PET-OMat-S (machine-learned potential) run on NaRhSe2 (R3m) finished: bulk modulus = 58 GPa